Computed values

At the PBEsol+DMFT level, TiV₂SnS₈ in P2/m shows a largest lasting moment of a d shell in the paramagnet of 0.976 μB, a largest instantaneous moment of a d shell of 1.931 μB and a mass enhancement of the quasiparticles of 1.734.

At the PBEsol+DMFT level, 2H-VS2 in P63/mmc shows a largest lasting moment of a d shell in the paramagnet of 0.471 μB, a largest instantaneous moment of a d shell of 1.795 μB and a mass enhancement of the quasiparticles of 1.497.

According to PBEsol+DMFT, Ta2MnIr2NiZn2 in P-4m2 has a largest lasting moment of a d shell in the paramagnet of 0.325 μB, a largest instantaneous moment of a d shell of 1.922 μB and a mass enhancement of the quasiparticles of 1.258.

At the PBEsol+DMFT level, ZrMn2Zn3 in P4/mmm shows a largest lasting moment of a d shell in the paramagnet of 3.330 μB and a largest instantaneous moment of a d shell of 3.492 μB.

According to PBEsol+DMFT, LaCr₁₂ in I4/mmm has a largest lasting moment of a d shell in the paramagnet of 0.362 μB, a largest instantaneous moment of a d shell of 2.105 μB and a mass enhancement of the quasiparticles of 1.341.

According to PBEsol+DMFT, YRu₂Li₃ in P6/mmm has a largest lasting moment of a d shell in the paramagnet of 0.284 μB, a largest instantaneous moment of a d shell of 1.488 μB and a mass enhancement of the quasiparticles of 1.315.

According to PBEsol+DMFT, NaTiHfTe₄ in Cm has a largest lasting moment of a d shell in the paramagnet of 0.521 μB, a largest instantaneous moment of a d shell of 1.600 μB and a mass enhancement of the quasiparticles of 1.391.

At the PBEsol+DMFT level, BaRu₂Sb₂ in I4/mmm shows a largest lasting moment of a d shell in the paramagnet of 0.051 μB, a largest instantaneous moment of a d shell of 1.446 μB and a mass enhancement of the quasiparticles of 1.120.

According to PBEsol+DMFT, CsFeSb in P4/nmm (at a pressure of 8 GPa) has a largest lasting moment of a d shell in the paramagnet of 1.074 μB, a largest instantaneous moment of a d shell of 2.044 μB and a mass enhancement of the quasiparticles of 2.442.

At the PBEsol+DMFT level, Ca₃NiMnO₆ in R3̄c ((112̄0)-plane biaxial strain: -1.2%) (remark: not the ground state) shows a largest lasting moment of a d shell in the paramagnet of 2.924 μB and a largest instantaneous moment of a d shell of 3.120 μB.

According to PBEsol+DMFT, VZn₃ in P6₃/mmc (lattice parameters set to VAu₃ values) has a largest lasting moment of a d shell in the paramagnet of 3.939 μB and a largest instantaneous moment of a d shell of 4.096 μB.

At the PBEsol+DMFT level, Pd2Ni3In2 in C2/m (+4.5% shear strain between [100] and [010]) shows a largest lasting moment of a d shell in the paramagnet of 0.319 μB, a largest instantaneous moment of a d shell of 1.009 μB and a mass enhancement of the quasiparticles of 1.807.

According to PBEsol+DMFT, Rb₂CsRuF₆ in Fm3̄m has a largest lasting moment of a d shell in the paramagnet of 0.961 μB and a largest instantaneous moment of a d shell of 1.232 μB.

According to PBEsol+DMFT, TiSeHBr in R3m (on the lattice of HfSeHBr) has a largest lasting moment of a d shell in the paramagnet of 0.063 μB and a largest instantaneous moment of a d shell of 1.508 μB.

According to PBEsol+DMFT, Cu₂TeSe₆ in P3̄1m has a largest lasting moment of a d shell in the paramagnet of 0.019 μB, a largest instantaneous moment of a d shell of 0.474 μB and a mass enhancement of the quasiparticles of 1.006.

According to PBEsol+DMFT, RuCu₄Au₄ in I4/mmm (lattice parameters set to RuCu₄Ni₄ values) has a largest lasting moment of a d shell in the paramagnet of 0.342 μB, a largest instantaneous moment of a d shell of 1.401 μB and a mass enhancement of the quasiparticles of 1.191.

According to PBEsol+DMFT, Mg2Zr2Mn in I4/mmm has a largest lasting moment of a d shell in the paramagnet of 0.266 μB, a largest instantaneous moment of a d shell of 1.857 μB and a mass enhancement of the quasiparticles of 1.108.

According to PBEsol+DMFT, Nd₂CuO₄ (neodymium cuprate) in I4/mmm (at a pressure of 4.5 GPa) has a largest lasting moment of a d shell in the paramagnet of 0.176 μB, a largest instantaneous moment of a d shell of 0.766 μB and a mass enhancement of the quasiparticles of 1.692.

At the PBEsol+DMFT level, Mn₂FeNi₂CoAl₂ in P4̄m2 shows a largest lasting moment of a d shell in the paramagnet of 3.191 μB and a largest instantaneous moment of a d shell of 3.425 μB.

At the PBEsol+DMFT level, Mo₂IrO₆ in P3̄m1 (at a pressure of 5 GPa) (remark: not the ground state) shows a largest lasting moment of a d shell in the paramagnet of 1.842 μB and a largest instantaneous moment of a d shell of 2.178 μB.

At the PBEsol+DMFT level, V₂GaC MAX phase ((101̄0)-plane biaxial strain: +2.4%) shows a largest lasting moment of a d shell in the paramagnet of 0.123 μB, a largest instantaneous moment of a d shell of 1.803 μB and a mass enhancement of the quasiparticles of 1.224.

According to PBEsol+DMFT, Fe₂Pt₃Ni₂ in Cm ((010)-plane biaxial strain: -1%) has a largest lasting moment of a d shell in the paramagnet of 2.599 μB and a largest instantaneous moment of a d shell of 2.811 μB.

At the PBEsol+DMFT level, CuCoSnSe4 in Imma shows a largest lasting moment of a d shell in the paramagnet of 0.120 μB and a largest instantaneous moment of a d shell of 1.337 μB.

According to PBEsol+DMFT, Co₃Ni in R3̄m has a largest lasting moment of a d shell in the paramagnet of 0.719 μB, a largest instantaneous moment of a d shell of 1.603 μB and a mass enhancement of the quasiparticles of 2.068.